pseudomorphic Os overlayer on V(110); RPBE (remark: the same calculation in r2SCAN+rVV10 missed its lab check on wetting); formation energy per atom of monolayer 1 relative to the unstrained bulk metal (negative = wetting) -0.19 eV; per-atom energy of added monolayer 2 with the unstrained bulk metal as zero 0.77 eV; per-atom energy of added monolayer 3 with the unstrained bulk metal as zero 0.42 eV; Δγ = (E_ML/sub − E_sub − N E_bulk)/A -0.47 J/m^2; average energy per atom to desorb the whole first monolayer as free atoms 7.79 eV; E_buried − E_overlayer per film atom, for the first monolayer under the top substrate layer 0.06 eV
pseudomorphic Ir on Os(0001); RPBE (remark: the same calculation in r2SCAN+rVV10 missed its lab check on wetting); formation energy per atom of monolayer 1 relative to the unstrained bulk metal (negative = wetting) -0.35 eV; per-atom energy of added monolayer 2 with the unstrained bulk metal as zero 0.05 eV; per-atom energy of added monolayer 3 with the unstrained bulk metal as zero 0.06 eV; Δγ = (E_ML/sub − E_sub − N E_bulk)/A -0.85 J/m^2; average energy per atom to desorb the whole first monolayer as free atoms 6.88 eV; E_buried − E_overlayer per film atom, for the first monolayer under the top substrate layer 0.50 eV
pseudomorphic Nb overlayer on Ru(0001); rev-vdW-DF2 (remark: the same calculation in r2SCAN+rVV10 missed its lab check on wetting); formation energy per atom of monolayer 1 relative to the unstrained bulk metal (negative = wetting) 0.10 eV; per-atom energy of added monolayer 2 with the unstrained bulk metal as zero 0.27 eV; per-atom energy of added monolayer 3 with the unstrained bulk metal as zero 0.39 eV; Δγ = (E_ML/sub − E_sub − N E_bulk)/A 0.26 J/m^2; E_buried − E_overlayer per film atom, for the first monolayer under the top substrate layer -0.01 eV
coherently strained Ru film on clean Ta-terminated θ-TaN(0001); r2SCAN+rVV10 (remark: this method missed its lab check on wetting; the slab's magnetism may be an artefact); formation energy per atom of monolayer 1 relative to the unstrained bulk metal (negative = wetting) -0.38 eV; per-atom energy of added monolayer 2 with the unstrained bulk metal as zero 0.70 eV; per-atom energy of added monolayer 3 with the unstrained bulk metal as zero 0.32 eV; Δγ = (E_ML/sub − E_sub − N E_bulk)/A -0.82 J/m^2; average energy per atom to desorb the whole first monolayer as free atoms 7.05 eV
pseudomorphic Pd on Ir(100); rev-vdW-DF2 (remark: the same calculation in r2SCAN+rVV10 missed its lab check on wetting); formation energy per atom of monolayer 1 relative to the unstrained bulk metal (negative = wetting) -0.54 eV; per-atom energy of added monolayer 2 with the unstrained bulk metal as zero -0.03 eV; per-atom energy of added monolayer 3 with the unstrained bulk metal as zero 0.05 eV; Δγ = (E_ML/sub − E_sub − N E_bulk)/A -1.16 J/m^2; average energy per atom to desorb the whole first monolayer as free atoms 4.56 eV; E_buried − E_overlayer per film atom, for the first monolayer under the top substrate layer 0.95 eV
pseudomorphic Zn film on monolayer WSe2; PBEsol (remark: the same calculation in r2SCAN+rVV10 missed its lab check on wetting); formation energy per atom of monolayer 1 relative to the unstrained bulk metal (negative = wetting) 0.99 eV; per-atom energy of added monolayer 2 with the unstrained bulk metal as zero 0.37 eV; per-atom energy of added monolayer 3 with the unstrained bulk metal as zero 0.24 eV; Δγ = (E_ML/sub − E_sub − N E_bulk)/A 1.71 J/m^2; average energy per atom to desorb the whole first monolayer as free atoms 0.60 eV
pseudomorphic Co overlayer on Cu(111); r2SCAN+rVV10 (remark: this method missed its lab check on wetting; the reference is hcp Co, though this method puts fcc lower); formation energy per atom of monolayer 1 relative to the unstrained bulk metal (negative = wetting) 0.45 eV; per-atom energy of added monolayer 2 with the unstrained bulk metal as zero -0.10 eV; per-atom energy of added monolayer 3 with the unstrained bulk metal as zero 0.05 eV; Δγ = (E_ML/sub − E_sub − N E_bulk)/A 1.33 J/m^2
pseudomorphic Au overlayer on W(110); PBEsol (remark: the same calculation in r2SCAN+rVV10 missed its lab check on wetting); formation energy per atom of monolayer 1 relative to the unstrained bulk metal (negative = wetting) -0.64 eV; per-atom energy of added monolayer 2 with the unstrained bulk metal as zero -0.07 eV; per-atom energy of added monolayer 3 with the unstrained bulk metal as zero 0.03 eV; Δγ = (E_ML/sub − E_sub − N E_bulk)/A -1.45 J/m^2; average energy per atom to desorb the whole first monolayer as free atoms 4.37 eV; E_buried − E_overlayer per film atom, for the first monolayer under the top substrate layer 1.63 eV
pseudomorphic Nb overlayer on Os(0001); r2SCAN+rVV10 (remark: this method missed its lab check on wetting); formation energy per atom of monolayer 1 relative to the unstrained bulk metal (negative = wetting) -0.12 eV; per-atom energy of added monolayer 2 with the unstrained bulk metal as zero 0.25 eV; per-atom energy of added monolayer 3 with the unstrained bulk metal as zero 0.35 eV; Δγ = (E_ML/sub − E_sub − N E_bulk)/A -0.30 J/m^2; average energy per atom to desorb the whole first monolayer as free atoms 6.88 eV; E_buried − E_overlayer per film atom, for the first monolayer under the top substrate layer 0.23 eV
pseudomorphic Ta on clean TiC(100); r2SCAN+rVV10 (remark: this method missed its lab check on wetting); formation energy per atom of monolayer 1 relative to the unstrained bulk metal (negative = wetting) 0.80 eV; per-atom energy of added monolayer 2 with the unstrained bulk metal as zero 0.30 eV; per-atom energy of added monolayer 3 with the unstrained bulk metal as zero 0.03 eV; Δγ = (E_ML/sub − E_sub − N E_bulk)/A 1.38 J/m^2; average energy per atom to desorb the whole first monolayer as free atoms 7.50 eV
pseudomorphic Ti overlayer on Nb(100); r2SCAN+rVV10 (remark: this method missed its lab check on wetting); formation energy per atom of monolayer 1 relative to the unstrained bulk metal (negative = wetting) -0.49 eV; per-atom energy of added monolayer 2 with the unstrained bulk metal as zero 0.22 eV; per-atom energy of added monolayer 3 with the unstrained bulk metal as zero 0.06 eV; Δγ = (E_ML/sub − E_sub − N E_bulk)/A -0.72 J/m^2; average energy per atom to desorb the whole first monolayer as free atoms 5.36 eV; E_buried − E_overlayer per film atom, for the first monolayer under the top substrate layer 0.63 eV
pseudomorphic Ag overlayer on Pt(110); r2SCAN+rVV10 (remark: this method missed its lab check on wetting; the slab's magnetism may be an artefact); formation energy per atom of monolayer 1 relative to the unstrained bulk metal (negative = wetting) -0.64 eV; per-atom energy of added monolayer 2 with the unstrained bulk metal as zero -0.05 eV; Δγ = (E_ML/sub − E_sub − N E_bulk)/A -0.94 J/m^2; average energy per atom to desorb the whole first monolayer as free atoms 3.81 eV; E_buried − E_overlayer per film atom, for the first monolayer under the top substrate layer 0.72 eV
pseudomorphic Ta overlayer on Rh(100); PBEsol (remark: the same calculation in r2SCAN+rVV10 missed its lab check on wetting); formation energy per atom of monolayer 1 relative to the unstrained bulk metal (negative = wetting) -0.09 eV; per-atom energy of added monolayer 2 with the unstrained bulk metal as zero -0.11 eV; per-atom energy of added monolayer 3 with the unstrained bulk metal as zero 0.28 eV; Δγ = (E_ML/sub − E_sub − N E_bulk)/A -0.19 J/m^2; average energy per atom to desorb the whole first monolayer as free atoms 9.02 eV; E_buried − E_overlayer per film atom, for the first monolayer under the top substrate layer -1.03 eV
pseudomorphic Ir overlayer on Nb(110); RPBE (remark: the same calculation in r2SCAN+rVV10 missed its lab check on wetting); formation energy per atom of monolayer 1 relative to the unstrained bulk metal (negative = wetting) -0.36 eV; per-atom energy of added monolayer 2 with the unstrained bulk metal as zero 0.72 eV; per-atom energy of added monolayer 3 with the unstrained bulk metal as zero 0.32 eV; Δγ = (E_ML/sub − E_sub − N E_bulk)/A -0.74 J/m^2; average energy per atom to desorb the whole first monolayer as free atoms 6.89 eV; E_buried − E_overlayer per film atom, for the first monolayer under the top substrate layer 0.02 eV
pseudomorphic Pd film on monolayer WSe2; rev-vdW-DF2 (remark: the same calculation in r2SCAN+rVV10 missed its lab check on wetting); formation energy per atom of monolayer 1 relative to the unstrained bulk metal (negative = wetting) 1.55 eV; per-atom energy of added monolayer 2 with the unstrained bulk metal as zero 0.49 eV; per-atom energy of added monolayer 3 with the unstrained bulk metal as zero 0.26 eV; Δγ = (E_ML/sub − E_sub − N E_bulk)/A 2.63 J/m^2; average energy per atom to desorb the whole first monolayer as free atoms 2.47 eV
pseudomorphic Co overlayer on Zn(0001); rev-vdW-DF2 (remark: the same calculation in r2SCAN+rVV10 missed its lab check on wetting); formation energy per atom of monolayer 1 relative to the unstrained bulk metal (negative = wetting) 0.96 eV; per-atom energy of added monolayer 2 with the unstrained bulk metal as zero -0.08 eV; per-atom energy of added monolayer 3 with the unstrained bulk metal as zero 0.17 eV; Δγ = (E_ML/sub − E_sub − N E_bulk)/A 2.56 J/m^2; average energy per atom to desorb the whole first monolayer as free atoms 4.21 eV; E_buried − E_overlayer per film atom, for the first monolayer under the top substrate layer -0.72 eV
pseudomorphic Fe overlayer on Cu(111); PBEsol (remark: the same calculation in r2SCAN+rVV10 missed its lab check on wetting); formation energy per atom of monolayer 1 relative to the unstrained bulk metal (negative = wetting) 0.62 eV; per-atom energy of added monolayer 2 with the unstrained bulk metal as zero 0.09 eV; per-atom energy of added monolayer 3 with the unstrained bulk metal as zero 0.14 eV; Δγ = (E_ML/sub − E_sub − N E_bulk)/A 1.80 J/m^2; average energy per atom to desorb the whole first monolayer as free atoms 5.04 eV; E_buried − E_overlayer per film atom, for the first monolayer under the top substrate layer -0.25 eV
pseudomorphic Pd on clean TiC(100); PBEsol (remark: the same calculation in r2SCAN+rVV10 missed its lab check on wetting); formation energy per atom of monolayer 1 relative to the unstrained bulk metal (negative = wetting) 0.15 eV; per-atom energy of added monolayer 2 with the unstrained bulk metal as zero 0.05 eV; per-atom energy of added monolayer 3 with the unstrained bulk metal as zero 0.02 eV; Δγ = (E_ML/sub − E_sub − N E_bulk)/A 0.26 J/m^2; average energy per atom to desorb the whole first monolayer as free atoms 4.29 eV
pseudomorphic Co overlayer on Ni(110); r2SCAN+rVV10 (remark: this method missed its lab check on wetting; the program warned about an electronic state; the reference is hcp Co, though this method puts fcc lower); formation energy per atom of monolayer 1 relative to the unstrained bulk metal (negative = wetting) 0.00 eV; per-atom energy of added monolayer 2 with the unstrained bulk metal as zero 0.08 eV; per-atom energy of added monolayer 3 with the unstrained bulk metal as zero -0.05 eV; Δγ = (E_ML/sub − E_sub − N E_bulk)/A 0.00 J/m^2
pseudomorphic V overlayer on Ir(111); RPBE (remark: the same calculation in r2SCAN+rVV10 missed its lab check on wetting); formation energy per atom of monolayer 1 relative to the unstrained bulk metal (negative = wetting) -0.19 eV; per-atom energy of added monolayer 2 with the unstrained bulk metal as zero -0.12 eV; per-atom energy of added monolayer 3 with the unstrained bulk metal as zero 0.09 eV; Δγ = (E_ML/sub − E_sub − N E_bulk)/A -0.46 J/m^2; average energy per atom to desorb the whole first monolayer as free atoms 5.02 eV; E_buried − E_overlayer per film atom, for the first monolayer under the top substrate layer -1.17 eV
pseudomorphic Pd on clean TiN(100); r2SCAN+rVV10 (remark: this method missed its lab check on wetting; this method wrongly makes the bulk metal magnetic); formation energy per atom of monolayer 1 relative to the unstrained bulk metal (negative = wetting) 0.75 eV; per-atom energy of added monolayer 2 with the unstrained bulk metal as zero -0.11 eV; per-atom energy of added monolayer 3 with the unstrained bulk metal as zero 0.15 eV; Δγ = (E_ML/sub − E_sub − N E_bulk)/A 1.35 J/m^2
pseudomorphic V overlayer on Ta(110); RPBE (remark: the same calculation in r2SCAN+rVV10 missed its lab check on wetting); formation energy per atom of monolayer 1 relative to the unstrained bulk metal (negative = wetting) 0.12 eV; per-atom energy of added monolayer 2 with the unstrained bulk metal as zero 0.05 eV; per-atom energy of added monolayer 3 with the unstrained bulk metal as zero 0.12 eV; Δγ = (E_ML/sub − E_sub − N E_bulk)/A 0.24 J/m^2; average energy per atom to desorb the whole first monolayer as free atoms 4.71 eV; E_buried − E_overlayer per film atom, for the first monolayer under the top substrate layer 0.01 eV
pseudomorphic V overlayer on Ru(0001); PBEsol (remark: the same calculation in r2SCAN+rVV10 missed its lab check on wetting); formation energy per atom of monolayer 1 relative to the unstrained bulk metal (negative = wetting) 0.09 eV; per-atom energy of added monolayer 2 with the unstrained bulk metal as zero -0.14 eV; per-atom energy of added monolayer 3 with the unstrained bulk metal as zero 0.09 eV; Δγ = (E_ML/sub − E_sub − N E_bulk)/A 0.22 J/m^2
pseudomorphic Pd on clean ZrN(100); r2SCAN+rVV10 (remark: this method missed its lab check on wetting; this method wrongly makes the bulk metal magnetic); formation energy per atom of monolayer 1 relative to the unstrained bulk metal (negative = wetting) 0.54 eV; per-atom energy of added monolayer 2 with the unstrained bulk metal as zero -0.09 eV; per-atom energy of added monolayer 3 with the unstrained bulk metal as zero 0.01 eV; Δγ = (E_ML/sub − E_sub − N E_bulk)/A 0.82 J/m^2